formula & space group & functional & n-type doping limit below the conduction-band bottom [eV] & p-type doping limit above the valence-band top [eV] \\
\hline
ordered Cd$_{0.5}$Zn$_{0.5}$GeAs$_2$ & #82 & the study of doping limits (r²SCAN, against HSE06's band edges) & -0.24 & -0.11 \\